Within ωB97M-V//ωB97X-D3(BJ), the gas-phase dissociation HNEt2⁺ → NEt2 + H⁺ (parent molecule: diethylamine) (remark: not checked against measurements) is found to have a dissociation energy at 0 K of 9.43 eV.
Paired Ni and Si vacancies in Ni3Si (Pm-3m) was studied in r2SCAN + transition-state theory with r2SCAN vibrations (remark: this method missed its lab check on diffusion in compounds; uses lower magnetic states in which it wasn't relaxed), where its log₁₀ of the defect's own diffusivity (cm²/s, not multiplied by defect concentration) at 300 °C equals -10.8.
the gas-phase dissociative electron attachment e⁻ + Si(NHtBu) → Si⁻ + NHtBu was studied in r2SCAN-D4//ωB97X-D3(BJ) (remark: not checked against measurements), where its thermochemical onset at 0 K equals 2.55 eV.
aqueous Si–N bond hydrolysis in the silicon nitride model cluster Si(OH)3-NH2 with assistance from H2PO4⁻ (3 additional explicit water molecules, 1 M etchant, associative mechanism) was studied in ωB97M-V/SMD//B3LYP-D4 (remark: this method missed its lab check; ωB97M-V's Si-N barriers are far below those from measured etch rates), where its gas-phase electronic contribution to ΔG‡ at 25 °C equals -4.0 kJ mol⁻¹, its implicit solvation term in ΔG‡ (25 °C) equals -32.9 kJ mol⁻¹, its zero-point vibrational energy (ZPVE) contribution to the Gibbs energy of activation at 25 °C equals 7.2 kJ mol⁻¹, its thermal correction to ΔH‡ at 25 °C (ZPE not included) equals -2.6 kJ mol⁻¹ and its entropy term (-TΔS) of the free energy barrier at 25 °C equals 55.2 kJ mol⁻¹.
the aqueous [Zn(NH2OH)(H2O)5]²⁺ ion (octahedral, singlet, ligand bound by 1 amine N, protonated at O on N; ligand, in any protonation state: hydroxylamine) was studied in B3LYP-D4/C-PCM with no outer waters (remark: a structure keeps a stray imaginary mode), where its harmonic frequency of the highest-energy normal mode equals 3825 1/cm.
*CH3CH2CHC → *CH3CHCHC + *H over Ru(0001) was studied in harmonic transition-state theory on RPBE//rev-vdW-DF2, where its decadic logarithm of the forward rate coefficient in s⁻¹ at 200 °C equals 5.3, its decadic logarithm of the forward rate coefficient in s⁻¹ at 300 °C equals 6.6, its decadic logarithm of the forward rate coefficient in s⁻¹ at 400 °C equals 7.6 and its common logarithm of the rate constant of the back reaction in s⁻¹ per site, at 300 °C and unit coverages equals 6.4.
an isolated pair of neutral Ag and Sb atoms (lowest electronic state found, classical scattering by the repulsive part of the potential, by centre-of-mass energy) was studied in scalar-relativistic ωB97M-V (remark: not checked against measurements), where its cross section for momentum transfer at an energy of 100 eV equals 5.40 Å², its cross section for momentum transfer at an energy of 300 eV equals 3.55 Å², its cross section for momentum transfer at an energy of 1000 eV equals 1.99 Å² and its cross section for momentum transfer at an energy of 3000 eV equals 1.08 Å².
the gas-phase reaction PMe2(iPr) → PMe2 + iPr was studied in a collision-limit estimate on CCSD(T)//PBE0-D3(BJ) (remark: not checked against measurements), where its log10 of an upper bound on the high-pressure rate constant in s⁻¹ at 200 °C equals -11.7, its log10 of an upper bound on the high-pressure rate constant in s⁻¹ at 300 °C equals -6.2 and its log10 of an upper bound on the high-pressure rate constant in s⁻¹ at 400 °C equals -2.3.
C_O in alpha-quartz SiO2 (charge 0, spin 1, about C1 symmetry, nucleus: O with 2 Si at 1.61 to 1.62 Å, 2.78 Å from the atom with the most spin) was studied in HSE, where its ¹⁷O isotropic hyperfine coupling constant equals -7.95 MHz, its anisotropic part b of the ¹⁷O hyperfine interaction (A∥ = a_iso + 2b) equals -2.73 MHz, its ¹⁷O NQCC equals -5.18 MHz, its η_EFG equals 0.22, its site spin magnetisation (Voronoi-cell integration) equals 0.036 electrons and its l = 0 projected spin population in the atom's PAW sphere equals 0.002 electrons.
the aqueous conversion of [Mn(O2)(H2O)4]⁺ (distorted octahedral, quintet, ligand bound by 2 O) to [Mn(O2)(H2O)5]⁺ (pentagonal bipyramidal, quintet, ligand bound by 2 O) (balanced by liquid water; ligand, in any protonation state: peroxide) was studied in ωB97M-V/SMD//B3LYP-D4 with no outer waters (remark: not checked against measurements; spin-contaminated), where its standard ΔG at 25 °C equals 8.1 kJ mol⁻¹.
the reaction Mo(N(CH3)2)4* → Mo(N(CH3)2)3* + N(CH3)2* on Mo(110) precovered with 4.6 O per nm² (slab area 1.75 × 10⁻¹⁴ cm² per cell) was studied in r2SCAN+rVV10//rev-vdW-DF2 (remark: the same calculation in rev-vdW-DF2 missed its lab check on clean surfaces' barriers; the barrier may be too high, as the path starts above the reactants' lowest state; the saddle has no imaginary mode on a rigid slab), where its Ea from the adsorbed reactant equals 0.41 eV, its ETS − E(gas-phase reactant) equals -3.60 eV and its TS energy shift, covered minus clean surface, gas-referenced equals 0.75 eV.
A Ga atom (neighbours O at 1.82, 1.82, 1.85 and 1.90 Å; nearest metal Zn at 3.25 Å; 3.27 Å from the defect) at interstitial H (charge +1; as a hydroxyl; nearest metals Ga at 2.5 Å, Ga at 2.7 Å, In at 2.8 Å, Ga at 3.3 Å and Ga at 3.9 Å) in low-density a-InGaZnO4 (ρ = 4.75 g/cm³) was studied in r²SCAN (remark: such values missed their lab check; a learned potential made the glass; includes a lasting rearrangement of the glass), where its NQCC C_Q for Ga-71 equals 13.2 MHz and its quadrupolar asymmetry equals 0.66.
Within GGA-PBEsol, perovskite KTaO3 ((001) film at +3% biaxial strain, space group Amm2, pseudocubic axes a ≤ b, single domain at 0 K and fixed strain) (remark: the same calculation in r2SCAN+rVV10 missed its lab check; the soft mode is very sensitive to the pseudopotentials) is found to have a lowest principal static dielectric constant of 20.4, a median eigenvalue of the static permittivity tensor εs of 28.7 and a highest principal value of the static permittivity tensor of 36.7.
The band of the umbrella of CH3 bonded to Si (one mode per cell) at the reacting site after the step SiH3CH3(g) → SiH2CH3* + H* (at the two atoms of one dimer (bare Si and bare Si)) on clean Si(001)-2×1 (2.4 nm² cell) was studied in rev-vdW-DF2 (remark: the product may have lower forms), where its vibrational frequency in the harmonic approximation equals 1235 1/cm.
Ir(acac)(CO)2 adsorbed on Ir(111) precovered with 11.2 Al per nm² (1.61 nm² cell, acac: acetylacetonate) was studied in r2SCAN+rVV10//rev-vdW-DF2 (remark: the same calculation in rev-vdW-DF2 missed its lab check on clean surfaces; the surface itself rearranges; a bond is so stretched that an adsorbate may be little more than its pieces; the layer rearranges into a higher form than its reference, and a lower one may exist; it may split as it lands; the search may have missed a lower arrangement of the layer), where its adsorption energy E_ads (negative = bound) equals -4.43 eV.
dangling bond on a silicon atom with two nitrogen and one oxygen nearest neighbors, in the vicinity of the Si4O5N2/Si(001) interface (1.9 Å into the amorphous Si4O5N2 from interface 1, total charge 0, reaction: Si-H + HF → Si-F + H2) was studied in RPBE (remark: one path at one site in one model; not checked against measurements), where its energy of the initial state with respect to a lone neutral passivated site and a free HF molecule equals -0.06 eV, its energy of the activated complex (ref. charge-neutral passivated site alone and free HF) equals 1.63 eV, its product-state energy referenced to the isolated neutral passivated defect and gaseous HF equals -0.93 eV and its ΔE of reaction, isolated reactants to isolated products equals -1.03 eV.